1. amorphous SiO2 with 2.1 OSiMe3 and 2.1 OH per nm², O atom (in CH2O2; bonded to C, and to Si of the surface) of reacted HCOOH (turned into C2H5O2 (with CH3 from the slab, on Si)), coverage 0.69 per nm²: HSE06 ΔSCF on r2SCAN+rVV10 geometries (remark: its lab check passed, but had no case like this; one small patch, and a learned potential made the glass; the surface is metastable, as it has a lower form; other products may be lower) binding energy Eb of the oxygen 1s level with respect to the vacuum level of the surface without adsorbates (calibrated to one measured line) 536.62 eV, ΔBE(O 1s) vs. the substrate peak -0.92 eV
2. bare Ru(0001) slab, O atom (in C5H7O2; bonded to C, and to Ru of the surface; O-C 1.31 Å, O-surface Ru 2.03 Å) of the adsorbed product of the step Cu(acac)2 → Cu(acac)* + acac*, coverage = 0.99/nm2: PBEsol ΔSCF on r2SCAN+rVV10 geometries (remark: its lab check passed, but had no case like this; the product may have lower forms) O 1s core-level binding energy (CLBE, Fermi-level reference, aligned to one measured peak) 530.69 eV
3. gaseous dichlorodioxochromium (CrO2Cl2), O atom (bonded to Cr; one of 2 alike), molecule in vacuo: PBEsol ΔSCF on r2SCAN+rVV10 geometries O 1s ionization potential (IP, relative to vacuum, aligned to one experimental line) 538.80 eV, XPS chemical shift of O 1s vs. O bonded to 2 H in H2O(g) -1.10 eV
4. bare Cu(111) slab, O atom (bonded to 3 Cu of the surface) of reacted N2O (split into N2 (on Cu) and O (on Cu)), coverage = 1.14/nm2: r2SCAN ΔSCF on r2SCAN+rVV10 geometries (remark: other products may be lower) O 1s core-level binding energy (CLBE, Fermi-level reference, aligned to one measured peak) 528.71 eV